[r²SCAN+rVV10] bare (1̄11) surface of monoclinic HfO₂, surface O atom (bonded to 2 Hf, and to Al of the adsorbate; level with the adsorbate-free surface's top heavy atom) beside intact adsorbed AlMe3, at a coverage of 0.76/nm²: O-Hf bond length (min) = 2.03 Å, distance from O to its farthest bonded Hf neighbor = 2.12 Å, O–Al bond length to the adsorbate = 1.79 Å